DFT results

formula & space group & system & functional & nuclear quadrupole coupling constant (NQCC) of gallium-69 [MHz] & spin density integrated over the atom's Voronoi cell [electrons] \\
\hline
wurtzite gallium(III) nitride & P6_3mc & Mo_Ga defect, charge +1, spin 1, about C3v symmetry, nucleus: Ga with 4 N at 1.93 to 1.98 Å, 3.24 Å from the atom with the most spin, mean of 6 alike & DD-PBE0 on HSE06 geometries & 13.5 & 0.012 \\